First-principles data

harmonic transition-state theory on optB88-vdW//rev-vdW-DF2 run on CH2N* → HCN* + H* on η2-CuAl(001) (Al/Cu-terminated, axis convention b < c < a) (remark: the same calculation in rev-vdW-DF2 missed its lab check on barriers) finished: log10 kf(200 °C) in s⁻¹ = 1.7, log10 kf(300 °C) in s⁻¹ = 3.6, log10 kf(400 °C) in s⁻¹ = 5.0, log10 of the reverse rate coefficient in s⁻¹ per surface site at 300 °C, for unit coverages of the reacting species = 6.8
harmonic transition-state theory on optB88-vdW//rev-vdW-DF2 run on the reaction SiH3Cl* → SiH2Cl* + H* on Si-terminated MnP-type RhSi(011) (axes b < a < c) precovered with 10.1 F per nm², 1.58 nm² cell (remark: the same calculation in rev-vdW-DF2 missed its lab check on clean surfaces' barriers; the surface itself rearranges; the layer rearranges into a lower form than its reference; an adsorbed state may be short-lived; the layer has a lower arrangement that the search missed; the saddle has no imaginary mode on a rigid slab; counts from the reactant's rearranged layer; may include a further rebuilding of the surface; the saddle is mainly another motion than the bond's breaking) finished: log10 kf(200 °C) in s⁻¹ = 10.6, log10 kf(300 °C) in s⁻¹ = 10.8, log10 kf(400 °C) in s⁻¹ = 10.9
harmonic transition-state theory on optB88-vdW//rev-vdW-DF2 run on decomposition of Si3H8* to SiH3SiH2* + SiH3* on C54-structured TiSi2(111) with Si termination and a precoverage of 5.9 I/nm², lateral cell area: 1.36 nm² (remark: the same calculation in rev-vdW-DF2 missed its lab check on clean surfaces' barriers; it may split as it lands; the layer has a lower arrangement that the search missed; the layer rearranges into a higher form than its reference, and a lower one may exist) finished: log10 kf(200 °C) in s⁻¹ = -5.6, log10 kf(300 °C) in s⁻¹ = -2.8, log10 kf(400 °C) in s⁻¹ = -0.9
harmonic transition-state theory on optB88-vdW//rev-vdW-DF2 run on Rh(C2H4)2* → Rh(C2H4)* + C2H4* on the Al/Rh-terminated RhAl(110) surface with 11.9 preadsorbed Al atoms/nm², lateral cell area: 1.01 nm² (remark: the same calculation in rev-vdW-DF2 missed its lab check on clean surfaces' barriers) finished: log10 kf(200 °C) in s⁻¹ = 7.1, log10 kf(300 °C) in s⁻¹ = 7.9, log10 kf(400 °C) in s⁻¹ = 8.4, log10 of the reverse rate coefficient in s⁻¹ per surface site at 300 °C, for unit coverages of the reacting species = 1.1
harmonic transition-state theory on optB88-vdW//rev-vdW-DF2 run on the reaction Rh(acac)(cod)* + O* → Rh(cod)* + CH3C(O)2CHC(CH3)O* on Rh(111) precovered with 7.6 O per nm², 1.57 nm² cell, acac: acetylacetonate, cod: 1,5-cyclooctadiene (remark: the same calculation in rev-vdW-DF2 missed its lab check on clean surfaces' barriers; the layer rearranges into a higher form than its reference, and a lower one may exist; the layer has a lower arrangement that the search missed; the barrier may be too high, as the path starts above the reactants' lowest state; the search may have missed a lower arrangement of the layer; the barrier may be too low, as DFT didn't follow the whole path; DFT didn't follow the whole path; may be too fast, as any rise to the separated fragments isn't counted) finished: log10 of the forward reaction rate per site in s⁻¹ at unit coverages and 200 °C = -6.8, log10 of the forward reaction rate per site in s⁻¹ at unit coverages and 300 °C = -3.6, log10 of the forward reaction rate per site in s⁻¹ at unit coverages and 400 °C = -1.3
harmonic transition-state theory on rev-vdW-DF2 run on reaction Ta(NH3)Cp(CO)* → Ta(NH2)Cp(CO)* + H* on N-terminated ε-TaN(10-11) (remark: this method missed its lab check on barriers; the barrier may be too low, as DFT didn't follow the whole path) finished: log10 kf(200 °C) in s⁻¹ = 4.1
harmonic transition-state theory on rev-vdW-DF2 run on reaction Ir(Me-amd)(CO)2* → Ir(CH3NC(CH3)NCH2)(CO)2* + H* on Ir(111) precovered with 1.9 Me-amd per nm², 1.61 nm² cell, Me-amd: N,N'-dimethylacetamidinate (remark: this method missed its lab check on clean surfaces' barriers; may be too fast, as any rise to the separated fragments isn't counted) finished: log10 kf(200 °C) in s⁻¹ = 7.7, log10 kf(300 °C) in s⁻¹ = 8.5, log10 kf(400 °C) in s⁻¹ = 9.2, log10 of the reactive uptake coefficient at 300 °C, excluding site blocking by the layer = 0.0
harmonic transition-state theory on optB88-vdW//rev-vdW-DF2 run on decomposition of chemisorbed or physisorbed CH3N(CH3)CH2CH2N to surface-bound CH3N(CH2)CH2CH2N and H on Co/Si-terminated CoSi2(110) (remark: the same calculation in rev-vdW-DF2 missed its lab check on barriers) finished: log10 kf(200 °C) in s⁻¹ = 3.8, log10 kf(300 °C) in s⁻¹ = 5.6, log10 kf(400 °C) in s⁻¹ = 6.8, log10 of the reverse rate coefficient in s⁻¹ per surface site at 300 °C, for unit coverages of the reacting species = 6.7
harmonic transition-state theory on r2SCAN+rVV10//rev-vdW-DF2 run on the reaction Ni(CH2CHCH2)2* → Ni(CH2CHCH2)* + CH2CHCH2* on Al-terminated Ni2Al3(10-11) (remark: the same calculation in rev-vdW-DF2 missed its lab check on barriers) finished: log10 kf(200 °C) in s⁻¹ = 9.9, log10 kf(300 °C) in s⁻¹ = 10.3, log10 kf(400 °C) in s⁻¹ = 10.7, log10 of the reverse rate coefficient in s⁻¹ per surface site at 300 °C, for unit coverages of the reacting species = 2.6, common logarithm of the reaction probability per molecule striking the surface from the gas at 300 °C = 0.0
harmonic transition-state theory on r2SCAN+rVV10//rev-vdW-DF2 run on Ru(2,3-dimethylbutadiene)(CO)3* → Ru(CO)3* + 2,3-dimethylbutadiene* on Ru(10-15), dmbd: 2,3-dimethylbutadiene (remark: the same calculation in rev-vdW-DF2 missed its lab check on barriers; it probably has a faster way to split; DFT didn't follow the whole path) finished: log10 kf(200 °C) in s⁻¹ = 8.0, log10 kf(300 °C) in s⁻¹ = 9.0, log10 kf(400 °C) in s⁻¹ = 9.7, log10 of the reverse rate coefficient in s⁻¹ per surface site at 300 °C, for unit coverages of the reacting species = -0.9
harmonic transition-state theory on RPBE//rev-vdW-DF2 run on SiBr3* dissociation to SiBr2* + Br* over Si-terminated HfSi(210) (lattice constants b < c < a) finished: log10 kf(200 °C) in s⁻¹ = 12.1, log10 kf(300 °C) in s⁻¹ = 12.2, log10 kf(400 °C) in s⁻¹ = 12.2, log10 of the reverse rate coefficient in s⁻¹ per surface site at 300 °C, for unit coverages of the reacting species = 8.8
harmonic transition-state theory on rev-vdW-DF2 run on reaction Co(tmeda)Cl2* + BH2* → Co(tmeda)Cl* + BH2Cl* on Co(0001), tmeda: tetramethylethylenediamine (remark: this method missed its lab check on barriers; a bond is so stretched that an adsorbate may be little more than its pieces; the barrier may be far too high, as the path may not begin at the reactant's lowest pose; the path's real top is probably higher; only an estimate, as no saddle converged; further bonds break past the saddle) finished: log10 of the forward reaction rate per site in s⁻¹ at unit coverages and 200 °C = -4.7, log10 of the forward reaction rate per site in s⁻¹ at unit coverages and 300 °C = -1.7, log10 of the forward reaction rate per site in s⁻¹ at unit coverages and 400 °C = 0.3
harmonic transition-state theory on RPBE//rev-vdW-DF2 run on reaction Ti(NH3)CpCl2* → Ti(NH3)CpCl* + Cl* on N/Ti-terminated TiN(100) finished: log10 kf(200 °C) in s⁻¹ = 11.2, log10 kf(300 °C) in s⁻¹ = 11.4, log10 kf(400 °C) in s⁻¹ = 11.6
harmonic transition-state theory on optB88-vdW//rev-vdW-DF2 run on reaction Si2H6* + Cl* → SiH3SiH2* + HCl* on Si-terminated TaSi2(10-12) precovered with 9.2 Cl per nm², lateral cell area: 1.53 nm² (remark: the same calculation in rev-vdW-DF2 missed its lab check on clean surfaces' barriers; the surface itself rearranges; the layer rearranges into a lower form than its reference; it may split as it lands; the layer rearranges into a higher form than its reference, and a lower one may exist; an adsorbed state may be short-lived; the layer has a lower arrangement that the search missed; the barrier may be too high, as the path starts above the reactants' lowest state; may include a further rebuilding of the surface; the layer is metastable) finished: log10 of the forward reaction rate per site in s⁻¹ at unit coverages and 200 °C = -19.4, log10 of the forward reaction rate per site in s⁻¹ at unit coverages and 300 °C = -14.0, log10 of the forward reaction rate per site in s⁻¹ at unit coverages and 400 °C = -10.2
harmonic transition-state theory on rev-vdW-DF2 run on reaction of adsorbed MoO2I2 with adsorbed Zn to give adsorbed MoO2I and adsorbed ZnI on Mo(110) pre-covered with 14.3 Zn atoms per nm², lateral cell area: 1.12 nm² (remark: this method missed its lab check on clean surfaces' barriers; an adsorbed state may be short-lived; it may split as it lands; no saddle, as the path falls straight to the products; may be too fast, as any rise to the separated fragments isn't counted) finished: log10 of the forward reaction rate per site in s⁻¹ at unit coverages and 200 °C = 12.7, log10 of the forward reaction rate per site in s⁻¹ at unit coverages and 300 °C = 12.8, log10 of the forward reaction rate per site in s⁻¹ at unit coverages and 400 °C = 12.8
harmonic transition-state theory on r2SCAN+rVV10//rev-vdW-DF2 run on the reaction SiH3N(CH3)2* → SiH2N(CH3)2* + H* on Co/Si-terminated CoSi(100) precovered with 0.6 iPr-dad per nm², 1.56 nm² cell, iPr-dad: 1,4-diisopropyl-1,4-diazabutadiene (remark: the same calculation in rev-vdW-DF2 missed its lab check on clean surfaces' barriers; it may split as it lands; the slab's lower magnetic state isn't used; may be too fast, as any rise to the separated fragments isn't counted) finished: log10 kf(200 °C) in s⁻¹ = 11.0, log10 kf(300 °C) in s⁻¹ = 11.4, log10 kf(400 °C) in s⁻¹ = 11.7